Computed values

rhombohedral ordered Si0.5Ge0.5 [R3], neutral H interstitial (H(i)), Si-rich limit, 48-atom supercell
functional: HSE
remark: doubtful: it includes the strain energy of another functional's geometry
formation energy: 1.64 eV

trigonal TiHf2Te6 [P-3m1], neutral vacant Ti site (Va(Ti)), 36-site supercell, all Δμ = 0 relative to the elemental phases
functional: optPBE-vdW
remark: doubtful: it includes the strain energy of another functional's geometry
formation energy: 3.37 eV

rhombohedral ZnY8Te4Se3 [R-3m], neutral Te-on-Y antisite defect (Te(Y)) (next to 3 Se and 3 Te), 32-site supercell, all Δμ = 0 relative to the elemental phases
functional: HSE
remark: doubtful: it includes the strain energy of another functional's geometry
formation energy: 1.86 eV

trigonal WHfN [P3m1], neutral W-on-Hf antisite defect (W(Hf)), 27-site supercell, all Δμ = 0 relative to the elemental phases
functional: GGA-PBEsol
formation energy: 2.27 eV

hexagonal Ga3Ti7Hf3Sb3 [P-62m], neutral Ti-on-Sb antisite defect (Ti(Sb)), 32-site supercell, all Δμ = 0 relative to the elemental phases
functional: TM
remark: doubtful: it includes the strain energy of another functional's geometry
formation energy: 2.27 eV

monoclinic MgLiCl2Br [P21/m], neutral vacant Li site (Va(Li)), 30-site supercell, all Δμ = 0 relative to the elemental phases
functional: SCAN+rVV10
remark: doubtful: it includes the strain energy of another functional's geometry
formation energy: 4.97 eV

trigonal Y2H2BrI3 [P3m1], neutral vacant H site (Va(H)) (site 1 of 2), 32-site supercell, all Δμ = 0 relative to the elemental phases
functional: vdW-DF-cx
formation energy: 1.28 eV

monoclinic AlCu2Ti [P2/m], neutral Ti-on-Al antisite defect (Ti(Al)), 36-site supercell, all Δμ = 0 relative to the elemental phases
functional: GGA-PBEsol
formation energy: 0.22 eV